Simulation summary

## ordered Hf0.8Ti0.2C, (100) surface slab, film thickness ~7 Å, {310}-oriented with respect to the parent cubic axes, B in place of the outermost C
r2SCAN meta-GGA results
theoretical band gap: 0.00 eV